Benchmark for BS (R-3m)

Band gap: calculated: HSE 3.68 eV; GGA-PBE 2.72 eV | expt.: 3.1 eV (optical gap, rhombohedral (r-BS), powder, absorption onset at 400 nm, p-type, UV-vis absorption)